{"formula": "Cd2Hg2SSe3(11-20) slab", "sg": "P3m1, No. 156", "case": "8.6 Å slab", "xc": "r2SCAN meta-GGA", "electron affinity (EA) [eV]": 4.47}
{"formula": "HfZrS4", "case": "neutral Vac_Hf in a sheet, supercell size: 24 atoms", "xc": "r2SCAN+D3(BJ)-ATM", "electron affinity (EA) [eV]": 5.12}
{"formula": "Pb2SeTe(11-20) slab", "sg": "R3m, No. 160", "case": "8.7 Å slab", "xc": "SOGGA", "electron affinity (EA) [eV]": 3.52}
{"formula": "Cs2TiF4Cl2", "sg": "C2/m", "case": "(010) surface, 13.7 Å film", "xc": "DFT (PBEsol)", "electron affinity (EA) [eV]": 3.83}